First-principles data

PET-MAD-S 1.6 (machine-learned potential) gives TaAsBr (space group R3m, rhombohedral) (remark: doubtful: it includes the strain energy of another functional's geometry) a formation energy of -0.5 eV/atom.

DFT (PBEsol) gives cadmium sulfate (space group Cmcm, #63) a mean electron effective mass of 0.41 m_e.

DFT (PBEsol) predicts that the neutral Ti vacancy (site 3 of 3) in Al$_8$MoTi$_3$ (space group Amm2, orthorhombic) (36-atom cell, μ$_i$ = μ$_i$(pure element)) has a formation energy of 1.6 eV.

DFT-LDA gives Sb substituting for Si (site 1 of 4) in ordered Sn$_{0.2}$Si$_{0.8}$C (space group P3m1, trigonal) (1 out of 16) a calculated widest gap near the Fermi level of 0.461 eV and a calculated gap between filled and empty levels of 0.000 eV.

DFT (PBE) gives NiFe$_2$Mn (space group Pmmm, orthorhombic) (remark: doubtful) a net magnetic moment of 0.6 μB/atom.

PW91 predicts that Al$_8$P$_4$Sb$_3$As (space group R3m, rhombohedral) (remark: doubtful: it includes the strain energy of another functional's geometry) has a formation energy of -0.4 eV/atom.

PET-MAD-S 1.6 (machine-learned potential) gives Nb$_5$Hf$_3$N$_8$ (space group Amm2, orthorhombic) a formation energy of -1.5 eV/atom.

DFT (PBE) gives the neutral Ag vacancy in In$_4$CuAg (space group I422, tetragonal) (24-atom host supercell) a density of states within about 0.4 eV of the Fermi level of 0.416 states/eV per atom.